Simulation summary

crystal; symmetry; case; method; result
trigonal PbHfS3Te; P3m1; lattice fixed to that of HfSnS3Te; rev-vdW-DF2; computed band gap 0.00 eV
hexagonal titanium trialuminide; P63/mmc; -; LAK; volume per atom 15.8 Å³/atom
tetragonal Ni2RhTa; I4/mmm; -; DFT-LDA; mean magnitude of the group velocity on the Fermi surface 2.263 10⁵ m/s
Lu2Sc2S3O4; Amm2; -; DFT (PBEsol); ΔEf -2.86 eV/atom